Simulation summary

Compound & Space group & Theory & Remark & Net moment [μB per atom] \\
\hline
Be₄WN₄ & P3m1, trigonal & r2SCAN & - & 0.0 \\
indium bismuthide & P4/nmm, tetragonal & rev-vdW-DF2 & - & 0.0 \\
NiU2O6 & P321 & r2SCAN+U & - & 0.1 \\
Ba₁₁BiCu₆W₆O₃₆ & P1, triclinic & r2SCAN+U & the magnetic order is undecided & 0.1 \\
Ag₂ZnCl₄ & Pnma, orthorhombic & r2SCAN & - & 0.0 \\
K₂TlSc₃O₆ & C2/m, monoclinic & HSEsol & - & 0.0 \\
Ba8Sb5I & I-4 & r2SCAN+rVV10 & - & 0.0 \\
NaTaN₂ & Fd3̄m, cubic & r2SCAN & - & 0.0 \\